With PBEsol, we obtain for the (100) face of NiCoCaP₂ in I4̄m2 (3.8-Å-thick slab) a work function Φ of 3.94 eV.
Calculations on a film, in (001) orientation, of Co₃Se₄ (t ≈ 11 Å, outermost Se atoms replaced with S) with PBEsol yield a work function Φ of 5.30 eV.
With PBEsol, we obtain for the (010) face of WTaSi₄ in Cmmm (15.9-Å-thick slab) a work function Φ of 4.27 eV.
With r2SCAN, we obtain for the (101̄1) face of CdIr₄ in R3̄m (4.7-Å-thick slab) a work function Φ of 4.98 eV.
With PBE, we obtain for a film, in (100) orientation, of Al₃Nb (t ≈ 8 Å, outermost Al atoms replaced with Ga) a work function Φ of 4.13 eV.
Calculations on the (111) face of Cu3Au-type Rh₃Hf (6.8-Å-thick slab) with PBE yield a work function Φ of 4.67 eV.
With PBEsol, we obtain for the (010) face of WNb₂CN₂ in Amm2 (5.9-Å-thick slab) a work function Φ of 4.22 eV.
With PBE, we obtain for the (100) face of ThCr2Si2-type Pd₂BaAs₂ (8.9-Å-thick slab) a work function Φ of 3.35 eV.
Calculations on the (101̄0) face of Nb₂CN in R3̄m (3.6-Å-thick slab) with PBE yield a work function Φ of 3.25 eV.
Calculations on the (101̄0) face of AgMg in R3̄m (3.5-Å-thick slab) with PBEsol yield a work function Φ of 3.79 eV.
With PBE, we obtain for the (001) face of Al (10.1-Å-thick slab) a work function Φ of 4.31 eV. As measured, it has a work function of 4.41 eV (fcc, (001) face).
Calculations on a film, in (100) orientation, of SnGeO₄ (film thickness ca. 10 Å, Miller indices {110} in the underlying tetragonal lattice, Se substitution at the outermost O positions) with revTPSS (remark: doubtful) yield a work function Φ of 4.93 eV.
Calculations on the (100) face of MnRbTe₂ in I4̄m2 (4.3-Å-thick slab) with PBEsol yield a work function Φ of 4.50 eV.
Calculations on the (10-10) surface of Ni2In3 in P-3m1 (11.5 Å film) with PBE yield a work function Φ of 4.33 eV.
With PBE, we obtain for a film, in (111) orientation, of Au (around 12 Å in thickness) a work function Φ of 5.17 eV.
Calculations on the (001) face of Ni₃GeSi₂ in Pmmn (14.3-Å-thick slab) with PBE yield a work function Φ of 4.14 eV.